substrate-free ZrO2 film with a thickness of 2 cation layers, cut parallel to the (010) plane of the polar Pca21 crystal, polarization along c, H2O adsorbed on both sides, 2 per side per 27 Å² surface cell / one-shot HSE06 on r2SCAN+rVV10 orbitals and geometries (remark: the same calculation in r2SCAN+rVV10 missed its lab check; rough, as the bare film leaves this phase) / average adsorption energy E_ads per H2O molecule, referenced to the clean slab (negative if favourable): -0.986 eV
alpha-quartz SiO2 in P3_221, trigonal, silicon-site arsenic next to interstitial oxygen (As_Si–O_i), charge +1, atom: As with 4 O at 1.67 to 1.73 Å, part of the defect / r2SCAN meta-GGA / ground-state Bader charge of As: 2.79 e